PdAl (P213) / DFT (LDA) / D(E) averaged from about 0.2 eV below to about 0.2 eV above E_F: 0.260 states/eV per atom
BaLu3 (P4/mmm, no. 123) / DFT-HSE06 / D(E) averaged from about 0.2 eV below to about 0.2 eV above E_F: 1.518 states/eV per atom / Fermi velocity averaged over the Fermi surface: 2.358 10⁵ m/s
TaNbGe (I4mm, no. 107), at the lattice parameters of TaNbSn / HSE12s / D(E) averaged from about 0.2 eV below to about 0.2 eV above E_F: 0.360 states/eV per atom / Fermi velocity averaged over the Fermi surface: 5.875 10⁵ m/s
lithium persulfide (LiS) (P-6m2, no. 187) / DFT-PBEsol / D(E) averaged from about 0.2 eV below to about 0.2 eV above E_F: 0.154 states/eV per atom / Fermi velocity averaged over the Fermi surface: 3.037 10⁵ m/s
CaTi2Ir2 (I4/mmm, no. 139), at 5 GPa / DFT-HSE06 / D(E) averaged from about 0.2 eV below to about 0.2 eV above E_F: 0.559 states/eV per atom
Ga2AlBSb4 (P3m1, no. 156), (0001) plane strained biaxially by +1% / rev-vdW-DF2 / D(E) averaged from about 0.2 eV below to about 0.2 eV above E_F: 0.053 states/eV per atom / strain energy per atom: 2.140 meV atom⁻¹ / half-trace of the in-plane stress tensor (compression negative): 1.183 GPa
Al2B (P-3m1, no. 164) / r2SCAN+SOC / D(E) averaged from about 0.2 eV below to about 0.2 eV above E_F: 0.242 states/eV per atom
InMnVH6 (P312, no. 149) / rMGGAC (remark: doubtful) / D(E) averaged from about 0.2 eV below to about 0.2 eV above E_F: 0.124 states/eV per atom / spin polarization near the Fermi level: 56.91 % / largest single-site spin moment (m_max): 1.679 Bohr magnetons
A15 V3Sn (Pm-3n), -0.5% biaxial strain in the (001) plane / MS1 / D(E) averaged from about 0.2 eV below to about 0.2 eV above E_F: 1.380 states/eV per atom / strain energy per atom: 1.060 meV atom⁻¹ / half-trace of the in-plane stress tensor (compression negative): -1.707 GPa
Nb6InSn (Pm-3, no. 200), uniaxial strain ∥ [001]: -2% / DFT-r2SCAN / D(E) averaged from about 0.2 eV below to about 0.2 eV above E_F: 1.332 states/eV per atom / tension-positive uniaxial stress: -3.198 GPa
InGa3PSb3 (Cm) / DFT (LDA) / D(E) averaged from about 0.2 eV below to about 0.2 eV above E_F: 0.383 states/eV per atom
InGa3PBi3 (Pmm2) / DFT-r2SCAN / D(E) averaged from about 0.2 eV below to about 0.2 eV above E_F: 0.081 states/eV per atom